{"formula": "α-cristobalite SiO2(101) with 4.9 single silanols per nm²", "case": "O atom (in C5H15N2O3Sn; bonded to O and Sn) of the adsorbed product of the step O-SnMe(NMe2)2* + O3 → O-Sn(NMe2)2(OOOMe)* (earlier: SnMe(NMe2)3 binds at O-H and loses NMe2 as HNMe2), coverage 0.61 per nm²", "xc": "HSE06 ΔSCF on r²SCAN+rVV10 geometries", "remark": "not checked against measurements; the product may have lower forms; less sure, as electrons probably drifted into a level that the hole pulls down", "core-level O 1s binding-energy shift (relative to O bonded to O in gaseous O3) [eV]": -3.38}